DFT results

Task: estimate the r²SCAN result for MnSc$_2$S$_4$ (Imma, orthorhombic).
Answer: net magnetic moment 0.00 μB/atom

Q: What does r²SCAN give for La$_2$VN$_3$ (Immm, orthorhombic)?
A: The shear modulus is 85 GPa and the Young's modulus is 216 GPa.

Task: estimate the r2SCAN+rVV10 result for La$_2$FeRhTe$_6$ (P2$_1$/c, monoclinic).
Answer: net magnetic moment 0.33 μB/atom

Q: What does r²SCAN give for Co$_4$Ni (P2$_1$/m, monoclinic)?
A: The bulk modulus is 227 GPa.